DFT results

| compound | space group | system | theory | heat of formation [eV atom⁻¹] |
|---|---|---|---|---|
| Mo$_{2}$Nb$_{2}$C$_{3}$ | R3m, rhombohedral | (4,4) superlattice | HSE06 | -0.3 |